Calculated properties

Task: estimate the PBEsol result for CuGaTi2O6 in R3, No. 146 (ε_biax = -3.6% in the (10-10) plane) (remark: doubtful).
Answer: conduction-band effective mass 2.54 m₀

Q: What does r2SCAN give for Y2CS in R-3m?
A: The heat of formation is -1.6 eV atom⁻¹.

Task: estimate the vdW-DF2 result for perovskite KTaO3 (strained +0.75% in shear between [110] and [001]).
Answer: elastic strain energy 0.225 meV/atom and shear component of the stress tensor 0.718 GPa

Q: What does SevenNet-0 (machine-learned potential) give for Cr2CoGe in F-43m, No. 216?
A: The elastic stiffness coefficient c11 is 200.2 GPa, the elastic stiffness coefficient c12 is 167.3 GPa and the elastic stiffness coefficient c44 is -416.7 GPa.

Q: What does SG4 give for Ta2Nb7 in C2/m (at 2 GPa)?
A: The N(E) within ~0.2 eV of EF is 1.399 states/eV per atom.

Q: What does SOGGA give for MgRh4ZnGa2 in P4/mmm, No. 123 (ordered, space group P4/mmm, 67% unlike pairs)?
A: The N(E) within ~0.4 eV of EF is 0.339 states/eV per atom.

Task: estimate the HSE06 result for ZnGeAs2 in P-4m2, No. 115 (remark: doubtful).
Answer: calculated minimum direct band gap 0.321 eV
When ZnGeAs2 (chalcopyrite, I-42d) is measured, the band gap is 1.16 eV.

Q: What does PBEsol give for Fe2CrCSn in P4/mmm, No. 123 (ε_biax = -2% in the (001) plane)?
A: The atomic volume is 11 Å³ per atom.